First-principles data

compound & symmetry & functional & result \\
\hline
K2Bi2SnSe6 & P-31m & r2SCAN+rVV10 shifted to the HSE06 gap & refractive index at 589 nm (across c) 3.65; refractive index at 589 nm (along c) 2.92 \\
monoclinic Ba$_{2}$YPuO$_{6}$ & #12 & r2SCAN shifted to the HSE06 gap & refractive index at 589 nm (along b) 2.04; refractive index at 589 nm (nearly perpendicular to the bc plane) 2.05; refractive index at 589 nm (at 9° from c) 2.06 \\